Compound; Case; Theory; Remark; Result
interstitial O near the a-Al2O3/a-In3GaZn2O8 interface; 2.6 Å into the amorphous In3GaZn2O8 from interface 2, bonded to 1 O + 1 Zn at charge +1, bonded to 1 Ga + 1 In + 1 Zn at charge -2; TASK; "one site in one model; one charge is only metastable; the glass itself may hold the carrier; not converged with the cell's size; the same calculation in HSE06 missed its lab check"; E(+1/0) − E_V, with E_V of amorphous In3GaZn2O8 -0.21 eV
an O vacancy with added N near the interface of amorphous HfO2 on amorphous In3GaZn2O8; 0.5 Å into the amorphous In3GaZn2O8 from interface 1; HSE06; "one site in one model; the glass itself may hold the carrier; the passivant doesn't stay bonded at the defect; includes a wider rearrangement of the stack; this method missed its lab check"; E(+5/0) − E_V, with E_V of amorphous In3GaZn2O8 1.59 eV